Formula, Space group, Case, Functional, Result
tetragonal Zr₂PbBaO₆, "P4/mmm, no. 123", uniaxial [001] strain of -1.6%, DFT (PBEsol), mean electron mass 0.44 m_e
rhombohedral B₆Sb, "R3̄m, no. 166", -, r2SCAN meta-GGA, energy of formation 0.01 eV/atom